Simulation summary

| formula | symmetry | case | method | remark | result |
|---|---|---|---|---|---|
| monoclinic Pd2NiTe4(110) | C2/m, monoclinic | slab thickness = 7.6 Å | BLYP | doubtful: it includes the strain energy of another functional's geometry | γ_surf 0.06 J/m² |
| cubic ScAgZn2 | Fm-3m, cubic | Hf_Sc, 1-in-8 replacement | DFT-r2SCAN | - | length of lattice vector a 6.397 Å; average of the 8 shortest interatomic distances from the doping site 2.764 Å; relative variation of the volume per atom -0.069 % |
| orthorhombic aluminum vanadate | Cmcm, orthorhombic | - | WC | doubtful: it includes the strain energy of another functional's geometry | formation energy from the elements -2.70 eV per atom |
| antimony selenide | - | two-dimensional structure | DFT (LDA) | - | hole effective mass m_h* harmonically averaged over directions 0.593 m_0 |